First-principles data

Hf2N2Te (Immm) / WC (remark: doubtful: it includes the strain energy of another functional's geometry) / formation enthalpy -1.46 eV atom⁻¹
chlorotrifluoromethane (Cmc2_1), under 6 GPa pressure / LDA / calculated Eg^dir 6.683 eV
SrHgF4 (P4/mmm) / PBEsol / mean atomic volume 15.1 Å3/atom
SrCaZn2Te2O10 (C2) / SevenNet-0 (machine-learned potential) (remark: doubtful: the cell and its end members may not have kept one structure) / mixing enthalpy with respect to C2/c CaZnTeO5 and C2/c SrZnTeO5 -0.446 meV atom⁻¹
Sr2CN2F2 (P-3m1), +1% axial strain along [1-100] at fixed cross-section / optB88-vdW / lowest q = 0 optical phonon frequency ν_opt (minus sign if imaginary) 69.41 cm^-1
Rb2Ga2SiGe (Amm2) / evGW@r²SCAN / calculated band gap Eg 0.21 eV
BaPdGe3 (I4mm), under 0.5 GPa pressure / r2SCAN / relative volume change -0.661 %
AuAlS2 (I-42d) / WC / formation enthalpy -0.62 eV atom⁻¹